Calculated properties

Formula & Space group & Case & Method & Remark & Result \\
\hline
dimagnesium carbide & Fm$\bar{3}$m & - & LDA & - & volume 12.8 Å³ per atom \\
PdPtZn$_{2}$O$_{4}$ & R$\bar{3}$m & 1/1 superlattice & PBEsol & - & volume 11.4 Å³ per atom \\
AlYAg$_{2}$ & Fm$\bar{3}$m & - & r²SCAN & - & formation energy -0.35 eV per atom \\
K2InGaS4 & P1 & 2 + 2 superlattice & r²SCAN & doubtful: the cells may differ in a second way, such as a distortion that only some of them made, so their differences needn't come from the stated change & electron effective mass 0.41 electron masses \\
magnesium germanium arsenide & I$\bar{4}$2d & - & PET-MAD-S 1.6 (machine-learned potential) & - & formation energy -0.35 eV per atom \\
PtAuIn$_{3}$ & P2/c & 2/2 superlattice & r²SCAN & - & density 11.46 g/cm³; mean distance to the nearest neighbour 2.752 Å; lattice constant a 5.751 Å; lattice constant b 9.067 Å; lattice constant c 8.200 Å; β of the conventional cell 92.99 ° \\
ScSbIn2O6 & R3 & 1 + 1 superlattice & PBEsol & - & volume 13.0 Å³ per atom \\
BaSrPb4 & P21/m & 2 + 2 superlattice & PET-OMAD-S (machine-learned potential) & doubtful: it relaxed to a cell whose proportions differ from the given one's by over 8% & formation energy -0.43 eV per atom \\
AgAuIn4 & P4/nbm & 1 + 1 superlattice & PET-MAD-S 1.6 (machine-learned potential) & - & volume 22.5 Å³ per atom \\
Rb2SrCaAsP & Pm & 2 + 2 superlattice & r²SCAN & - & mean distance from As to its 4 nearest neighbours 3.050 Å; mean distance from P to its 4 nearest neighbours 2.975 Å \\
Y$_{6}$Ga$_{2}$CN & P4/mmm & 2/2 superlattice & PBEsol & - & formation energy -0.81 eV per atom \\
LaYTa$_{2}$O$_{8}$ & P2 & 1/1 superlattice & SCAN & doubtful: it includes the strain energy of another functional's geometry & formation energy -3.58 eV per atom \\
TaRhCoCd & I-4m2 & - & PBEsol & doubtful & extinction coefficient at 193 nm 2.017 \\
3R-tantalum(IV) sulfide & R3m & - & r²SCAN & - & density of states within about 0.4 eV of the Fermi level 0.614 states/eV per atom \\
ordered Hg$_{0.5}$Zn$_{0.5}$S & Cm & - & PBEsol & - & hole mass (harmonic mean over directions) 0.178 m_e \\
MgNd$_{2}$CoCd & P4/mmm & - & PET-OMat-S (machine-learned potential) & - & shear modulus (Hill average) 15.80 GPa; Young's modulus (Hill average) 42.36 GPa; elastic constant C11 81.89 GPa; elastic constant C12 31.35 GPa; elastic constant C13 21.97 GPa; elastic constant C33 84.11 GPa \\